DFT results

SeTe2 [P1, No. 1] ((001)-plane biaxial strain: +1%, cell clamped out of plane) was studied in rVV10 (remark: without LO-TO splitting), where its highest zone-center phonon frequency equals 155 cm⁻¹.